First-principles data

amorphous InGaZnO4 (cooled at 270 K/ps), Zn atom (neighbours O at 1.90, 2.04 and 2.12 Å; H at 1.66 Å; nearest metal Ga at 2.79 Å; 1.66 Å from the defect) at an O vacancy holding one H (charge +1; as H on metal; the missing O was bonded to 1 In and 3 Zn; nearest metals Zn at 1.9 Å, Zn at 1.9 Å, Zn at 2.3 Å, In at 2.4 Å and Ga at 3.6 Å) by r²SCAN (remark: not checked against measurements; a learned potential made the glass; without the cell's charged background, about 0.2 eV higher per unit of positive charge; with the core hole its sign may differ) → initial-state Zn 1s binding-energy shift (relative to its element's mean in the defect-free film) 1.22 eV, initial-state Zn 1s binding-energy shift (relative to the same atom without the defect) 0.96 eV
amorphous indium zinc oxide with an atomic In:Zn ratio of 1:3, Zn atom (bonded to 4 O; 3.05 Å from the defect) at an O vacancy (charge +2; the missing O was bonded to 1 In and 3 Zn; nearest metals Zn at 1.9 Å, In at 2.6 Å, Zn at 2.7 Å, Zn at 2.7 Å and Zn at 3.1 Å) by r²SCAN (remark: not checked against measurements; a learned potential made the glass; without the cell's charged background, about 0.2 eV higher per unit of positive charge; with the core hole its sign may differ) → initial-state Zn 1s binding-energy shift (relative to its element's mean in the defect-free film) 0.72 eV, initial-state Zn 1s binding-energy shift (relative to the same atom without the defect) 0.59 eV
non-crystalline In–Ga–Zn oxide with [In]:[Ga]:[Zn] = 2:1:1, Zn atom (bonded to 4 O; 3.94 Å from the defect) at an O vacancy holding two H (charge 0; as two H on metals; the missing O was bonded to 4 In; nearest metals In at 1.9 Å, In at 2.4 Å, In at 2.6 Å, In at 3.5 Å and In at 3.6 Å) by r²SCAN (remark: not checked against measurements; a learned potential made the glass; includes a lasting rearrangement of the glass; with the core hole its sign may differ) → initial-state Zn 1s binding-energy shift (relative to its element's mean in the defect-free film) -0.27 eV, initial-state Zn 1s binding-energy shift (relative to the same atom without the defect) 0.22 eV
non-crystalline In–Ga–Zn oxide with [In]:[Ga]:[Zn] = 2:1:2, Zn atom (bonded to 5 O; 3.92 Å from the defect) at an O vacancy holding two H (charge +2; as one H on metal and a hydroxyl; the missing O was bonded to 2 In and 2 Zn; nearest metals In at 2.2 Å, In at 2.6 Å, Zn at 2.7 Å, Zn at 3.0 Å and In at 3.8 Å) by r²SCAN (remark: not checked against measurements; a learned potential made the glass; the structure isn't a minimum in HSE06; without the cell's charged background, about 0.2 eV higher per unit of positive charge; with the core hole its sign may differ) → initial-state Zn 1s binding-energy shift (relative to its element's mean in the defect-free film) 0.19 eV, initial-state Zn 1s binding-energy shift (relative to the same atom without the defect) -0.06 eV
non-crystalline In–Ga–Zn oxide with [In]:[Ga]:[Zn] = 4:2:3, Zn atom (bonded to 4 O; 3.13 Å from the defect) at an O vacancy (charge +2; the missing O was bonded to 2 In, 1 Ga and 1 Zn; nearest metals Zn at 2.0 Å, In at 2.2 Å, Ga at 2.3 Å, In at 2.6 Å and Zn at 3.1 Å) by r²SCAN (remark: not checked against measurements; a learned potential made the glass; without the cell's charged background, about 0.2 eV higher per unit of positive charge; with the core hole its sign may differ) → initial-state Zn 1s binding-energy shift (relative to its element's mean in the defect-free film) -0.01 eV, initial-state Zn 1s binding-energy shift (relative to the same atom without the defect) -0.10 eV
non-crystalline In–Ga–Zn oxide with [In]:[Ga]:[Zn] = 1:2:1, Zn atom (bonded to 4 O; 3.47 Å from the defect) at an O vacancy (charge 0; the missing O was bonded to 1 In, 2 Ga and 1 Zn; nearest metals Ga at 1.6 Å, In at 1.6 Å, Zn at 1.9 Å, Ga at 3.2 Å and Ga at 3.2 Å) by r²SCAN (remark: not checked against measurements; a learned potential made the glass; includes a lasting rearrangement of the glass; with the core hole its sign may differ) → initial-state Zn 1s binding-energy shift (relative to its element's mean in the defect-free film) -0.45 eV, initial-state Zn 1s binding-energy shift (relative to the same atom without the defect) -0.02 eV
non-crystalline In–Ga–Zn oxide with [In]:[Ga]:[Zn] = 1:1:2, Zn atom (bonded to 4 O; 3.22 Å from the defect) at an O vacancy holding one H (charge -1; as H on metal; the missing O was bonded to 1 In, 1 Ga and 2 Zn; nearest metals In at 1.7 Å, In at 2.1 Å, Zn at 2.2 Å, Ga at 2.7 Å and Zn at 3.2 Å) by r²SCAN (remark: not checked against measurements; a learned potential made the glass; metals trap two of the electrons, and in HSE06 such forms are almost never as stable as charge +1; includes a lasting rearrangement of the glass; without the cell's charged background, about 0.2 eV higher per unit of positive charge; with the core hole its sign may differ) → initial-state Zn 1s binding-energy shift (relative to its element's mean in the defect-free film) -0.20 eV, initial-state Zn 1s binding-energy shift (relative to the same atom without the defect) -0.05 eV
amorphous In-Ga-Zn oxide (In:Ga:Zn = 1:3:2), Zn atom (neighbours O at 1.90, 2.01, 2.08 and 2.20 Å; nearest metal Zn at 3.04 Å; 3.81 Å from the defect) at an O vacancy (charge +2; the missing O was bonded to 3 Ga; nearest metals Ga at 1.7 Å, Ga at 1.9 Å, Zn at 3.1 Å, Zn at 3.3 Å and Ga at 3.4 Å) by r²SCAN (remark: not checked against measurements; a learned potential made the glass; includes a lasting rearrangement of the glass; without the cell's charged background, about 0.2 eV higher per unit of positive charge; with the core hole its sign may differ) → initial-state Zn 1s binding-energy shift (relative to its element's mean in the defect-free film) 0.71 eV, initial-state Zn 1s binding-energy shift (relative to the same atom without the defect) 0.86 eV
amorphous gallium zinc oxide with an atomic Ga:Zn ratio of 1:5, Zn atom (bonded to 4 O; 3.38 Å from the defect) at an O vacancy (charge +2; the missing O was bonded to 1 Ga and 2 Zn; nearest metals Zn at 2.0 Å, Ga at 2.0 Å, Zn at 2.5 Å, Zn at 3.2 Å and Ga at 3.2 Å) by r²SCAN (remark: not checked against measurements; a learned potential made the glass; without the cell's charged background, about 0.2 eV higher per unit of positive charge; with the core hole its sign may differ) → initial-state Zn 1s binding-energy shift (relative to its element's mean in the defect-free film) 0.63 eV, initial-state Zn 1s binding-energy shift (relative to the same atom without the defect) 0.28 eV
non-crystalline In–Ga–Zn oxide with [In]:[Ga]:[Zn] = 1:1:4, Zn atom (bonded to 4 O; 3.73 Å from the defect) (the lower in shift of 2 such) at an O vacancy holding one H (charge +1; as H on metal; the missing O was bonded to 4 Zn; nearest metals Zn at 2.0 Å, Zn at 2.0 Å, Zn at 2.0 Å, Zn at 3.0 Å and Zn at 3.4 Å) by r²SCAN (remark: not checked against measurements; a learned potential made the glass; without the cell's charged background, about 0.2 eV higher per unit of positive charge; with the core hole its sign may differ) → initial-state Zn 1s binding-energy shift (relative to its element's mean in the defect-free film) -0.19 eV, initial-state Zn 1s binding-energy shift (relative to the same atom without the defect) 0.01 eV
amorphous In-Ga-Zn oxide (In:Ga:Zn = 1:3:6), Zn atom (bonded to 4 O; 3.84 Å from the defect) at interstitial H (charge -1; as a hydroxyl; nearest metals Zn at 2.3 Å, Zn at 2.4 Å, Ga at 2.4 Å, Zn at 2.7 Å and Zn at 2.9 Å) by r²SCAN (remark: not checked against measurements; a learned potential made the glass; metals trap two of the electrons, and in HSE06 such forms are almost never as stable as charge +1; without the cell's charged background, about 0.2 eV higher per unit of positive charge; with the core hole its sign may differ) → initial-state Zn 1s binding-energy shift (relative to its element's mean in the defect-free film) 0.01 eV, initial-state Zn 1s binding-energy shift (relative to the same atom without the defect) -0.04 eV
amorphous gallium zinc oxide with an atomic Ga:Zn ratio of 1:2, Zn atom (bonded to 4 O; 2.70 Å from the defect) at an O vacancy holding two H (charge +2; as one H on metal and a hydroxyl; the missing O was bonded to 2 Ga and 1 Zn; nearest metals Ga at 1.8 Å, Ga at 1.9 Å, Zn at 2.3 Å, Zn at 2.7 Å and Zn at 3.6 Å) by r²SCAN (remark: not checked against measurements; a learned potential made the glass; without the cell's charged background, about 0.2 eV higher per unit of positive charge; with the core hole its sign may differ) → initial-state Zn 1s binding-energy shift (relative to its element's mean in the defect-free film) 0.57 eV, initial-state Zn 1s binding-energy shift (relative to the same atom without the defect) 0.51 eV